Computed values

Rb2Ce2MgS6 [C2/m, monoclinic] by r²SCAN+rVV10 shifted to the HSE06 gap => index of refraction at 589 nm for light polarized perpendicular to the ab-plane 2.20, index of refraction for b-polarized light (589 nm) 2.58, a-axis refractive index at 589 nm 2.59
BiBSe3O9 [P21/c, monoclinic] by r²SCAN shifted to the HSE06 gap + SOC => refractive index at 589 nm nearly normal to the bc plane 2.02, refractive index n for 589 nm light polarised at 5° to the c axis 2.08, index of refraction for b-polarized light (589 nm) 2.10
K2NaNbOF5 [I4mm, tetragonal] by r²SCAN shifted to the HSE06 gap => refractive index at 589 nm (E ⊥ c) 1.48, refractive index nc at 589 nm 1.60
FrLiZnTe2 [I-4m2, tetragonal] by r²SCAN+rVV10 shifted to the HSE06 gap => refractive index at 589 nm (E ⊥ c) 2.65, refractive index nc at 589 nm 2.56
BiAlTeO6 [P312] by r²SCAN shifted to the HSE06 gap + SOC => refractive index at 589 nm (E ⊥ c) 2.11, refractive index nc at 589 nm 2.15
RbSrI2Cl [P4/mmm, tetragonal] by r²SCAN+rVV10 shifted to the HSE06 gap => refractive index at 589 nm (E ⊥ c) 1.77, refractive index nc at 589 nm 1.72
NaPbB5O9 [P21/c, monoclinic] by r²SCAN shifted to the HSE06 gap + SOC => refractive index approximately perpendicular to (001) at a wavelength of 589 nm 1.70, index of refraction for b-polarized light (589 nm) 1.74, index of refraction at 3° to the a-axis for a wavelength of 589 nm 1.75
double perovskite Sr2MgWO6 [I4/m, tetragonal] by r²SCAN shifted to the HSE06 gap => refractive index at 589 nm (E ⊥ c) 2.09, refractive index nc at 589 nm 2.10